First-principles data

germanium (Ge), interstitial hydrogen adjacent to interstitial oxygen, at the measured lattice, charge +1, C2 symmetry, local vibrational mode: the 2nd highest of 5, a bend or wag of H across its bond to O / DFT (PBEsol) / harmonic wavenumber for a supercell of 64 lattice sites with single-k-point sampling 1019 1/cm
2H-tungsten(IV) selenide, oxygen at the selenium position adjacent to a tungsten vacancy defect, 2H polytype, at the measured lattice, charge 0, Cs symmetry, local vibrational mode: the 2nd highest of 4, an asymmetric W-O-W stretch / RPBE (remark: the ground state's spin is unsure) / harm. freq. 431 1/cm
α-cristobalite SiO2(101) with 4.9 single silanols per nm², band of the antisymmetric C-H stretch of CH3 bonded to N (the higher in wavenumber of 2 such; 3 modes per cell) at the reacting site after the step O-H* + HfCp(NMe2)3 → O-Hf(C5H5)(NMe2)2* + HNMe2, 1.6 nm² cell / DFT (PBEsol) (remark: such values missed their lab check in r2SCAN+rVV10; the product may have lower forms) / harmonic vibrational frequency (intensity-weighted average) 3026 1/cm
hydroxyl-terminated α-Al₂O₃(0001) (15.3 μ-OH/nm²), band of the bend of OH bonded to two Al (mixed with the bend of OH bonded to two Al and Hf; the 3rd highest in wavenumber of 4 such; 5 modes per cell) at the reacting site after the step O-H* + O-HfCl3* → (O)2HfCl2* + HCl (earlier: HfCl4 binds at O-H and loses Cl as HCl), 1.4 nm² surface cell / r2SCAN+rVV10 (remark: such values missed their lab check in r2SCAN+rVV10; the product may have lower forms; less sure, as it couples to atoms that were held) / harmonic vibrational frequency (intensity-weighted average) 828 1/cm
hafnium zirconate (HfZrO₄) (Pc, No. 7), carbon at the oxygen position adjacent to silicon at the hafnium position, polar orthorhombic phase, Hf and Zr in alternate (001) planes, charge +4, at a 4-fold site of O, C1 symmetry, local vibrational mode: the highest of 5, an asymmetric O-C-Si stretch / RPBE at r2SCAN's lattice (remark: its lab check passed, but had no case like this) / harm. freq. 1405 1/cm
otherwise H-covered Si(110), band of the bend of SiH bonded to Ge and two Si (2 modes per cell) at the reacting site before the step Si2H6(g) → Si2H5* + H* (at two bonded surface atoms (bare Ge and bare Ge)), 1.3 nm² cell / r2SCAN+rVV10 / harmonic vibrational frequency (intensity-weighted average) 620 1/cm / ω_harm (D in place of H) 459 1/cm
(0001) face of beta-Si₃N₄ carrying 6.0 NH₂ sites and 6.0 NH sites per nm², band of the symmetric Hf-O stretch of O bonded to C and Hf (one mode per cell) at the reacting site after the step N-H* + Hf(OMe)4 → N-Hf(OMe)3* + MeOH, 1.5 nm² surface cell / rev-vdW-DF2 (remark: such values missed their lab check in r2SCAN+rVV10; the product may have lower forms; less sure, as it couples to atoms that were held) / harm. freq. 468 1/cm
polar orthorhombic hafnium dioxide (Pca2₁, No. 29), fluorine at the oxygen position adjacent to nitrogen at the oxygen position, charge +2, at a 3-fold site of O, C1 symmetry, local vibrational mode: the only one / r2SCAN meta-GGA (remark: its lab check passed, but had no case like this; may lie within the host's longitudinal optical band) / harm. freq. 799 1/cm
C (Fd-3m), interstitial H next to interstitial H, charge 0, C3v symmetry, local vibrational mode: the 3rd highest of 3, a bend or wag of H across its bond to C, 2-fold degenerate / r2SCAN meta-GGA / harm. freq. 1865 1/cm / ω_harm (reduced displacement set for functional comparison) 1868 1/cm
m-zirconium oxide, hafnium at the zirconium position adjacent to interstitial hydrogen, charge +1, C1 symmetry, local vibrational mode: the 2nd highest of 2, a bend or wag of H across its bond to O / RPBE at r2SCAN's lattice / harm. freq. 908 1/cm
hydroxylated β-Ga2O3(010), with 5.8 terminal OH and 5.8 bridging OH per nm², band of the O-H stretch of hydrogen-bonded OH bonded to two Ga (the 2nd highest in wavenumber of 4 such; 2 modes per cell), 1.4 nm² cell / rev-vdW-DF2 (remark: such values missed their lab check in r2SCAN+rVV10) / harmonic vibrational frequency (intensity-weighted average) 3122 1/cm
4H-carborundum, titanium at the silicon position adjacent to a carbon self-interstitial, 4H polytype, charge +2, Cs symmetry, local vibrational mode: the highest of 2, mainly a stretch of C-C / r2SCAN meta-GGA / harm. freq. 1704 1/cm / vibrational frequency in the harmonic approximation with the defect's C labelled as ¹³C rather than ¹²C 1673 1/cm / wavenumber ν̃ in the harmonic approximation (C-13 replacing one C-12 atom 1.27 Å away from the defect's C) 1669 1/cm
InGaZnO4 (P2/m), interstitial N, Ga and Zn ordered in rows, charge +2, C1 symmetry, local vibrational mode: the 2nd highest of 3 found about its light atoms, an asymmetric O-N-O stretch / HSE06 at r2SCAN's lattice (remark: its lab check passed, but had no case like this; further local modes may be missing) / harm. freq. 1078 1/cm
bare Ru(0001) surface, band of the C-C stretch of CH bonded to two C and Ru (mixed with the bend of CH bonded to two C and Ru; the 4th highest in wavenumber of 4 such; one mode per cell) at the reacting site after the step aniline → NHPh* + H* (aniline dissociates at a bond to H), 1.0 nm² surface cell / r2SCAN+rVV10 (remark: such values missed their lab check in r2SCAN+rVV10; the product may have lower forms) / harm. freq. 939 1/cm
aluminium nitride (AlN), interstitial carbon, charge 0, Cs symmetry, local vibrational mode: the only one, mainly a stretch of N-C / PBEsol at r2SCAN's lattice (remark: the ground state's spin is unsure) / harm. freq. 1531 1/cm